Simulation summary

HSE06 + SOC predicts that GaAs0.375Sb0.625/Al0.4375Ga0.5625As0.5Sb0.5 on InP(001) has a CBO (Al₀.₄₃₇₅Ga₀.₅₆₂₅As₀.₅Sb₀.₅ relative to GaAs₀.₃₇₅Sb₀.₆₂₅) of 0.345 eV, a VBO (GaAs₀.₃₇₅Sb₀.₆₂₅ relative to Al₀.₄₃₇₅Ga₀.₅₆₂₅As₀.₅Sb₀.₅) of 0.350 eV, a calculated E_g(GaAs₀.₃₇₅Sb₀.₆₂₅) of 0.648 eV and a calculated E_g(Al₀.₄₃₇₅Ga₀.₅₆₂₅As₀.₅Sb₀.₅) of 1.34 eV.